First-principles data

* reaction Rh(cyclo[CH2CHCHCHCHCH])(MeCp)* → Rh(MeCp)* + cyclo[CH2CHCHCHCHCH]* on Rh(100): rev-vdW-DF2 (remark: the barrier may be too low, as DFT didn't follow the whole path) Rh-C distance in the transition state (breaking bond) 3.17 Å, magnitude of the transition state's imaginary frequency (rigid slab) 62 cm-1, net Bader charge on the adsorbate in the transition state -0.42 e, zero-point correction to the forward barrier -0.03 eV